DFT results

crystal	space group	theory	remark	formation energy [eV per atom]
PbAl2HfO6	I-42m	PBE	doubtful: it includes the strain energy of another functional's geometry	-2.6
GePb4	R-3m	PBE	-	0.2
In4CN3	Pm-3m	TPSS	-	0.5
MoNi2Al	Fm-3m	r2SCAN	-	-0.2
ErMnIn3	P4/mmm	PBE	-	-0.2
PbSi7C4Ge4	P3m1	PET-OMat-S (machine-learned potential)	doubtful: it includes the strain energy of another functional's geometry	0.2
IrCo2Pt	C2/m	PET-OMat-S (machine-learned potential)	-	0.0
Ni2GeTi	Pmmn	MACE-MPA-0 (machine-learned potential)	-	-0.5
NbVSi2	Cmmm	PBE	-	-0.3
ordered TlCl0.5Br0.5	Imma	PBEsol	-	-0.9
MnFe2PtNi8	Pmmm	MACE-MPA-0 (machine-learned potential)	-	-0.1
Au4Cu5Sn3	P3m1	PET-OMat-S (machine-learned potential)	-	0.0
ordered AgTa0.5Nb0.5O3	R-3	SevenNet-0 (machine-learned potential)	-	-1.9
PbC7	P-6m2	PBE+D3(BJ)	-	2.8
SrZrO2Se	P4/mmm	LDA	-	-2.8
Y2Ni3PCl	R3m	MACE-MPA-0 (machine-learned potential)	doubtful: it relaxed to a cell whose proportions differ from the given one's by over 8%	-0.7
Li2Be2GeS	P4mm	SevenNet-0 (machine-learned potential)	-	-0.4
La3AlB	Pm-3m	PBE	-	0.0
YCoB4	Pbam	PBE	-	-0.6
BeTiN2	P-6m2	MACE-MPA-0 (machine-learned potential)	doubtful: it includes the strain energy of another functional's geometry	-0.4
Lu3Ru2	P63/m	PET-MAD-S 1.6 (machine-learned potential)	-	-0.3
HfTi2VO8	Pmmm	revTPSS	doubtful: it includes the strain energy of another functional's geometry	-2.9
Co2GeSi	P21/c	MACE-MPA-0 (machine-learned potential)	-	-0.4
MgAg2V2F14	C2/m	PBE+U	-	-2.6